DFT results

carbon (Fd3̄m, No. 227), boron–boron defect pair (B_C–B_C), charge -1, spin 1/2, about D3d symmetry, nucleus: C with 3 C at 1.53 to 1.54 Å and 1 B at 1.56 Å, 1.56 Å from the atom with the most spin, mean of 6 alike | r²SCAN on HSE06 geometries (remark: in a test radical the isotropic part was over 25% off the all-electron value) | ¹³C isotropic hyperfine parameter a_iso: 3.96 MHz | anisotropic ¹³C HFC A_aniso (A∥ = A_iso + 2A_aniso): 3.28 MHz
4H-silicon carbide, magnesium–oxygen defect pair (Mg_Si–O_C), 4H polytype, charge +1, spin 1/2, on the hexagonal site of C and the quasi-cubic site of Si, about C1 symmetry, nucleus: C with 4 Si at 1.88 to 1.90 Å, 2.89 Å from the atom with the most spin, the lower in isotropic coupling's size of 2 such | hybrid DFT (HSE06) | ¹³C isotropic hyperfine parameter a_iso: 13.8 MHz | anisotropic ¹³C HFC A_aniso (A∥ = A_iso + 2A_aniso): 6.64 MHz | site spin magnetisation (Voronoi-cell integration): 0.060 electrons | s-projected spin magnetization within the atom's PAW sphere: 0.003 electrons | site-projected net spin of p character (PAW sphere): 0.035 electrons